Simulation summary

Compound & Space group & Functional & Cell volume per atom [A^3/atom] \\
\hline
Sr$_6$Zr$_2$SnO$_{10}$S$_2$ & P$\bar{1}$, no. 2 & DFT (r2SCAN) & 17 \\